Simulation summary

formula & system & functional & remark & result \\
\hline
freestanding HfO2 membrane with (100) faces and 6 cation layers, derived from the centrosymmetric Pbcn polymorph & planes indexed in a 4.9 × 5.7 × 5.2 Å lattice, strained by -3% along both in-plane axes, bare surfaces & r2SCAN+rVV10 & not checked against measurements; it may have no barrier to the lower form; only metastable; the k-mesh can miss a band edge & electron affinity (from the bulk band edge, face with the higher vacuum level) 2.60 eV; electron affinity (from the bulk band edge, face with the lower vacuum level) 2.36 eV \\
freestanding Hf0.5Zr0.5O2 membrane with (111) faces and 10 cation layers, derived from the polar oIII polymorph (Pca2_1) & polar axis along c, alternating Hf and Zr planes, clean surfaces & r2SCAN+rVV10 & not checked against measurements; the k-mesh can miss a band edge & electron affinity (from the bulk band edge, polarization's positive face) 0.78 eV; electron affinity (from the bulk band edge, polarization's negative face) 4.73 eV \\